Within r2SCAN+rVV10 on rescaled rev-vdW-DF2 geometries, Pd(111) with one Pd atom 2.3 Å below the surface replaced by Rh (remark: the same calculation in rev-vdW-DF2 missed its lab check on pure metals) is found to have a Rh-for-Pd substitution energy vs. solid rhodium and palladium of 0.30 eV and an energy of the impurity at this site relative to the same kind of site 4.5 Å deep (negative means more stable here) of 0.01 eV. An O atom (bonded to 3 In and 1 Ga; 3.01 Å from the defect) at an O vacancy with one H 3.6 Å away (charge -1; as H on metal; the missing O was bonded to 2 In and 1 Ga; the metals nearest to the vacant site are Zn at 1.5 Å, In at 1.9 Å, Zn at 2.1 Å, Zn at 2.6 Å and Ga at 3.0 Å) in InGaZnO4 (amorphous, quench rate = 270 K/ps) was studied in DFT (r2SCAN) (remark: such values missed their lab check; a learned potential made the glass; metals trap two of the electrons, and in HSE06 such forms are almost never as stable as charge +1; includes a lasting rearrangement of the glass), where its C_Q (e²qQ/h) of ¹⁷O equals 2.07 MHz and its η (EFG) equals 0.78. Within ωB97X-D3(BJ), a ligand-exchange intermediate for Co(CH2CHCH2)(CO)3(g) + BCl3(g) → CoCl(CO)3(g) + BCl2CH2CHCH2(g) (on the singlet surface, new bonds made with the old ones still present) is found to have a ΔS with respect to the free reactants at 298 K and 1 bar of -175.6 J/(mol K) and a Hirshfeld charge of the first reactant fragment of 0.29 e. Within CCSD(T)//ωB97X-D3(BJ), the gas-phase ion-pair formation e⁻ + InMe(NMe2) → InMe⁻ + NMe2⁺ (rearranged) + e⁻ (remark: not checked against measurements) is found to have a thermochemical threshold at 0 K of 6.66 eV. One H2O molecule in amorphous phase of GeO2 was studied in transition-state theory on rev-vdW-DF2 on r2SCAN+rVV10 geometries (remark: not checked against measurements; a learned potential made the glass; uncertain by an order of magnitude or more; a real film may be far more permeable; in some cells what the saddle joins is unconfirmed, or one of the path's saddles is unconfirmed, so the barrier may be too low, or a lower path may be missing, or the gas only turns or shifts at the saddle), where its common logarithm of the infinite-dilution permeability in mol m⁻¹ s⁻¹ Pa⁻¹ at T = 200 °C (median of 5 supercells) equals -16.4 and its common logarithm of the infinite-dilution permeability in mol m⁻¹ s⁻¹ Pa⁻¹ at T = 400 °C (median of 5 supercells) equals -16.1. Within hybrid DFT (HSE06), H interstitial near the o-HfO2(100)/a-SiO2 interface (2.8 Å deep in the amorphous SiO2 measured from interface #2, number of bonds: 1 to O for charge +1 e, 1 to Hf and 1 to Si for charge -1 e) (remark: one site in one model; shallow levels aren't counted; its depth differs with its charge) is found to have a lowest-formation-energy charge state at the VBM of orthorhombic HfO2 of 1 e and a thermodynamically stable charge state at E_F = E_CBM of orthorhombic HfO2 of -1 e. Within hybrid DFT (HSE06), a Pd-for-Ga substitution (PdGa) in β-Ga2O3 (charge 0, spin 1/2, on the Ga site with 6 O at a mean 2.00 Å, about C1 symmetry, nucleus: O with 2 Ga at 1.83 to 1.84 Å and 1 Pd at 2.00 Å, 2.0 Å from the atom with the most spin) is found to have an isotropic hyperfine parameter a for ¹⁷O of -13.3 MHz, a ¹⁷O anisotropic HFCC A_aniso (A∥ = A_iso + 2A_aniso) of -1.75 MHz, an e²qQ/h for ¹⁷O of 8.20 MHz, a quadrupole asymmetry parameter of 0.39, a spin-up minus spin-down electron count in the atom's Voronoi cell of 0.005 electrons and a PAW-sphere s spin population of the atom of 0.001 electrons. Within r2SCAN+rVV10, an S vacancy near the interface of amorphous SiO2 on monolayer MoS2 (1.5 Å into the monolayer MoS2 from interface 1, at a site bonded to 3 Mo, Fermi level at the VBM of monolayer MoS2, against orthorhombic S8) (remark: one site in one model; a nearby site is lower; a lower state of another sort isn't counted; includes a wider rearrangement of the stack; not converged with the cell's size; not checked against measurements) is found to have a formation energy of the -2 charge state of 6.42 eV. Mn on Ga's site next to a vacancy of N in wurtzite GaN [P63mc] (charge +3, spin 2, about Cs symmetry, nucleus: Ga with 4 N at 1.93 to 1.99 Å, 3.12 Å from the atom with the most spin, mean of 2 alike) was studied in hybrid DFT (HSE06) (remark: the isotropic part lacks core polarization), where its gallium-69 contact hyperfine constant equals 15.8 MHz and its b(⁶⁹Ga) (axial hf term, A∥ = a + 2b) equals 1.18 MHz. Within rev-vdW-DF2, Hf(NH)Br3* → Hf(NH)Br2* + Br* on Hf/N-terminated HfN(100) is found to have a length of the breaking Hf-Br bond in the transition state of 4.28 angstrom, a transition-state imaginary-mode wavenumber with immobile slab atoms, sign dropped of 23 1/cm, a total net Bader charge of the adsorbed species in the TS geometry of -1.21 e and a ΔZPE‡ (forward) of -0.01 eV. Within RPBE//r2SCAN+rVV10, the reaction 1/2 O2(g) → O(surface) on initially bare Ir(111), after adsorbing 23.6 O per nm² (0.76 nm² cell) (remark: r2SCAN+rVV10 missed its lab check; a rebuilt layer, which a real surface needn't reach; r2SCAN+rVV10's magnetism here may be an artefact) is found to have an average reaction energy from zero to this coverage of -0.63 eV and a mean energy of reaction for raising the coverage from 15.7 per nm² to this value of -0.34 eV. Fe_Ge at the 30° Shockley partial in Ge [Fd-3m, No. 227] (Burgers vector 1/6⟨112⟩, line along ⟨110⟩, glide plane (111), core structure: glide set, with its core atoms paired along the line, one defect per 16.1 Å of line) was studied in HSE06 on r2SCAN geometries (remark: not checked against measurements; an electronic state is unsure), where its most stable charge state at the dislocation core with the Fermi level at mid-gap equals -1 e, its ground-state charge of the defect in bulk material away from the dislocation, E_F at the middle of the band gap equals -1 e, its bulk defect level (0/-1) above E_v equals 0.05 eV and its bulk defect level (-1/-2) above E_v equals 0.50 eV. A Pb-for-Zn substitution (PbZn) in sphalerite (ZnS) was studied in hybrid DFT (HSE06) (remark: a further charge may be stable), where its highest stable charge state equals 2 e and its minimum stable charge q_min equals 0.00 e. Within r2SCAN+rVV10//rev-vdW-DF2, Ru(CH3)(CO)2* → Ru(CO)2* + CH3* on Ru(0001) (remark: the same calculation in rev-vdW-DF2 missed its lab check; a ligand is bound by another atom than usual) is found to have an activation energy from the adsorbed reactant of 0.28 eV. Substitutional Bi (BiSi) in c-Si (charge 0, spin 1/2, about Td symmetry, nucleus: Si with 4 Si at 2.36 Å, 6.67 Å from the atom with the most spin, mean of 4 alike) was studied in hybrid DFT (HSE06) (remark: the cell is far too small for this state; the isotropic part lacks core polarization), where its isotropic hyperfine constant a(²⁹Si) equals -6.39 MHz and its anisotropic HF interaction constant b for ²⁹Si (defined by A∥ = a + 2b) equals -0.08 MHz. Within harmonic transition-state theory on optB88-vdW//rev-vdW-DF2, SiH2I2(ads) → SiHI2(ads) + H(ads) on Si-terminated TaSi2(10-12), CH3O-precovered at 7.9 nm⁻² (surface cell area 1.53 nm²) (remark: the same calculation in rev-vdW-DF2 missed its lab check on clean surfaces' barriers; the surface itself rearranges; the layer rearranges into a lower form than its reference; an adsorbed state may be short-lived; it may split as it lands; the layer has a lower arrangement that the search missed; counts from the reactant's rearranged layer; the top may be too high, as its layer is in a higher form than the reactant's; the search may have missed a lower arrangement of the layer; may include a further rebuilding of the surface) is found to have a log10 of the forward rate constant in s⁻¹ at 200 °C of -2.7, a log10 of the forward rate constant in s⁻¹ at 300 °C of 0.0 and a log10 of the forward rate constant in s⁻¹ at 400 °C of 1.8. Substitutional Zn (ZnC) in diamond (C) (neutral defect with 2 unpaired electrons, concentration 1 × 10²⁰ cm⁻³) was studied in r2SCAN + T-matrix and Boltzmann transport (remark: this method missed its lab check; leaves out scattering by the defect's spin or reorientation; rough, as its spin state depends on the k-points), where its average defect scattering rate of 4 THz phonons from mass contrast alone equals 1.1 ns⁻¹, its average defect scattering rate of 6 THz phonons from mass contrast alone equals 9.1 ns⁻¹, its average defect scattering rate of 8 THz phonons from mass contrast alone equals 71 ns⁻¹, its average defect scattering rate of 12 THz phonons from mass contrast alone equals 300 ns⁻¹, its average defect scattering rate of 16 THz phonons from mass contrast alone equals 80 ns⁻¹ and its average defect scattering rate of 24 THz phonons from mass contrast alone equals 75 ns⁻¹. the gas-phase oxidative addition Rh(acac)(CO) + H2S → RhH(acac)(SH)(CO) (acac: acetylacetonate) was studied in ωB97M-V//ωB97X-D3(BJ) (remark: this method missed its lab check on activation energies), where its enthalpy of activation at 298 K (singlet pathway, from separated reactants) equals -95.8 kJ/mol. An O atom (bonded to 3 In and 1 Ga; 3.36 Å from the defect) at an O vacancy holding one H (charge +1; as H on metal; the missing O was bonded to 3 In; nearest metals In at 2.1 Å, In at 2.3 Å, In at 2.5 Å, Zn at 3.4 Å and In at 3.5 Å) in a-InGaZnO (In:Ga:Zn = 5:1:6) was studied in DFT (r2SCAN) (remark: such values missed their lab check; a learned potential made the glass), where its C_Q (e²qQ/h) of ¹⁷O equals -2.10 MHz and its η (EFG) equals 0.11. Within HSE06 on r2SCAN geometries, the 3C polytype of SiC (F-43m) with magnesium substituting for 3.12% of the silicon at a dopant density of 1.5×10²¹ cm⁻³ (periodically repeated neutral dopants, lattice constants fixed at the undoped r2SCAN values, no SOC) (remark: not checked against measurements; the valence band edge is ill-defined) is found to have a calculated mean energy of the lowest minority-spin impurity band in the gap above the valence band edge of 0.38 eV, a calculated lowest minority-spin in-gap impurity band, lower edge relative to the valence band maximum of 0.27 eV, a calculated upper band edge of the lowest minority-channel dopant band within the bandgap, referenced to the VBM of 0.98 eV, an electron filling of the lowest-energy minority-spin impurity band in the bandgap of 100 %, a share on Mg of the lowest minority-spin impurity band in the gap of 7 % and a site-projected weight on the neighbors of Mg (lowest in-gap impurity band, minority spin) of 51 %. Within PW6B95-D3(BJ)//ωB97X-D3(BJ), the gas-phase formation of InHCl2 and GeH3Cl from InCl3 and GeH4 via ligand exchange (remark: not checked against measurements) is found to have a ΔH of reaction at 298 K of 22.3 kJ/mol. A Zn atom (bonded to 4 O; 3.66 Å from the defect) (the higher in coupling of 2 such) at interstitial H (charge +1; as a hydroxyl; nearest metals Zn at 2.3 Å, Zn at 2.4 Å, Zn at 2.5 Å, Zn at 2.8 Å and In at 3.3 Å) in amorphous In-Zn oxide (In:Zn = 1:3) was studied in HSE06 on r2SCAN geometries (remark: such values missed their lab check; a learned potential made the glass; includes a lasting rearrangement of the glass), where its zinc-67 quadrupolar coupling C_Q equals 24.5 MHz. A free-standing 0.57 nm thick (001) film of TaP [I41md] (4 atomic layers, unlike faces with the top one Ta-terminated, with 9 N atoms/nm² adsorbed in an ordered layer on the top face, 300 K, current along the more conductive in-plane <100> axis) was studied in RPBE on rescaled r2SCAN geometries (remark: not checked against measurements; for the clean film: functionals differ widely on its moments), where its ballistic conductance relative to the clean film along the same crystal direction equals 1.29. An O atom (bonded to 4 Zn; 2.94 Å from the defect) at an O vacancy (charge 0; the missing O was bonded to 1 Ga and 3 Zn; nearest metals Ga at 1.4 Å, Zn at 2.0 Å, Zn at 2.4 Å, Zn at 2.5 Å and Ga at 3.4 Å) in a-Ga-Zn-O (cation ratio Ga:Zn = 1:2) was studied in DFT (r2SCAN) (remark: not checked against measurements; a learned potential made the glass; includes a lasting rearrangement of the glass; with the core hole its sign may differ), where its initial-state chemical shift of the O 1s binding energy from its mean in the defect-free film equals -0.32 eV and its defect-induced initial-state shift in the O 1s binding energy of the same atom equals -0.09 eV. interstitial H near the interface of pseudomorphic In0.5Ga0.5P on GaAs(001) (7.1 Å into the GaAs from interface 1, bonded to 1 As + 1 Ga at charge +1, bonded to 1 Ga at charge -1) was studied in hybrid DFT (HSE06) (remark: one site in one model; a metastable level; this method missed its lab check; includes rebonding), where its offset ΔQ of the potential energy minima in the configuration coordinate diagram, 0/-1 equals 9.9 amu^½ Å. Within optB86b-vdW on r2SCAN geometries, Pt migration by the vacancy mechanism in RuSi [Pm-3m] (on Si's site, paired with a vacancy of Si) (remark: not checked against measurements; an upper bound; activation energies built on it missed their lab check) is found to have a migration barrier in all three dimensions of 2.42 eV and a peak energy of the highest impurity–vacancy exchange step, measured from the most strongly bound impurity–vacancy pair of 1.39 eV. Within r2SCAN+rVV10, a substrate-free ZrO2 film 6 cation layers thick, cut parallel to the (001) plane of the antipolar Pbca crystal (Miller indices referred to a 10.1 × 5.3 × 5.1 Å cell, clean surfaces, 2 La substituting for Zr and 1 O vacancy per 53 Å² cell, dopants in the central layers) (remark: not checked against measurements; the doped film is only metastable) is found to have a mean doping-induced bond-vector change in cation layer 1 from the surface, averaged over both faces of 0.10 angstrom, a mean doping-induced bond-vector change in cation layer 2 from the surface, averaged over both faces of 0.24 angstrom and a mean doping-induced bond-vector change in cation layer 3 from the surface, averaged over both faces of 0.39 angstrom. Within DFT (r2SCAN), a Zn atom (bonded to 5 O; 2.55 Å from the defect) at interstitial H (charge +1; as a hydroxyl; nearest metals Zn at 2.4 Å, Zn at 2.5 Å, Zn at 2.5 Å, Zn at 2.6 Å and Zn at 2.6 Å) in a-In-Zn-O (cation ratio In:Zn = 1:5) (remark: such values missed their lab check; a learned potential made the glass; includes a lasting rearrangement of the glass) is found to have a zinc-67 quadrupolar coupling C_Q of 22.2 MHz and a η (EFG) of 0.38. Within rev-vdW-DF2, the band of the antisymmetric In-O stretch of OH bonded to In (one mode per cell) at the reacting site before the step In-O-H* + HfCl4 → In-O-HfCl3* + HCl (earlier: InMe3 binds at O-H and loses Me as CH4, then H2O replaces the grafted group's Me with OH, releasing CH4 (twice)) on α-cristobalite SiO2(101) with 4.9 single silanols per nm² (1.6 nm² cell) (remark: not checked against measurements) is found to have an IR intensity per cell with the field normal to the surface of 1.6 km/mol. The reaction H2S(g) → SH* + H* (dissociative adsorption) at the two atoms of one dimer (bare As and bare As) on clean InAs(001) beta2(2x4) (outermost-layer dimer, 2.96 nm² slab cell) was studied in transition-state theory on r2SCAN+rVV10 (remark: this method missed its lab check on barriers; the saddle may be that of another motion), where its log10(rate/s⁻¹) per free site from the gas at 1 Torr, 400 °C equals -2.4, its log10(rate/s⁻¹) per free site from the gas at 1 Torr, 550 °C equals -1.5, its log10(rate/s⁻¹) per free site from the gas at 1 Torr, 700 °C equals -0.9, its log10 of the rate constant in s⁻¹ from an intermediate at 400 °C equals 1.6, its log10 of the rate constant in s⁻¹ from an intermediate at 550 °C equals 3.5 and its log10 of the rate constant in s⁻¹ from an intermediate at 700 °C equals 4.8. Within r2SCAN+rVV10 with HSE06 band edges, a Cd-for-Al substitution (CdAl) in Al2SbAs [P-4m2, No. 115] (ordered compound, μ_i set to the pure elements) (remark: not checked against measurements) is found to have a defect formation energy E^f for a mid-gap Fermi level of 0.99 eV and a most stable charge state with the Fermi level at midgap of -1 e. Within LAK on r2SCAN geometries, F-43m SiGe containing 3.7×10²⁰ cm⁻³ of Be_Ge defects (1.56% of Ge sites) (ordered alloy supercell, periodic charge-neutral doping, pristine r2SCAN lattice constants, SOC not included) (remark: the same calculation in HSE06 missed its lab check) is found to have a calculated ΔE_g on doping (host-like band edges) of -0.074 eV.